Task: estimate the PBE+D3(BJ) result for rock salt LaP ((001) in-plane biaxial strain of +3%) (remark: without LO-TO splitting).
Answer: highest optical phonon frequency at Γ 207 1/cm

Q: What does PET-OMat-S (machine-learned potential) give for rock salt PbSe (remark: without LO-TO splitting)?
A: The highest optical phonon frequency at Γ is 26 1/cm.
Experiment gives PbSe (Fm-3m) a zone-centre TO phonon of 43.6 cm⁻¹ (far-infrared reflection).